First-principles data

crystal; space group; system; functional; calculated widest gap near the Fermi level [eV]; calculated gap between filled and empty levels [eV]
monoclinic NaO2Br; P21/c, no. 14; substitutional Cl impurity at the Br site (ClBr), x_Cl = 25%; TASK; 3.055; 3.055
Ruddlesden–Popper Ba3Sn2O7; -; substitutional vanadium impurity at the Sn site, 1 of 4 replaced; r2SCAN; 1.337; 0.854